Calculated properties

We ran r2SCAN ΔSCF on the zirconium-vacancy pair (Zr_Si–V_O) in alpha-quartz SiO₂ in P3₂21, No. 154 (charge +2, atom: Zr with 6 O at 1.89 to 2.64 Å, part of the defect) (remark: such values missed their lab check, which had only other elements) and found that its final-state component of the Zr 3d CLS (vs. Zr_Si with q = 0) is -0.13 eV.

We ran r2SCAN on an O atom (bonded to 4 In; 3.96 Å from the defect) at interstitial H (charge +1; as a hydroxyl; nearest metals In at 2.6 Å, In at 2.6 Å, In at 2.7 Å, In at 3.1 Å and In at 3.3 Å) in amorphous In₂O₃ (remark: such values missed their lab check; a learned potential made the glass) and found that its ¹⁷O quadrupole coupling constant (C_Q) is 2.47 MHz and its electric field gradient asymmetry parameter is 0.49.